- product complex of the gas-phase protolysis Pt(CH3)3Cp + HI → Pt(CH3)3I + CpH, spin singlet: r²SCAN-D4//ωB97X-D3(BJ) (remark: not checked against measurements) enthalpy change from the free reactants at 298 K -61.5 kJ mol⁻¹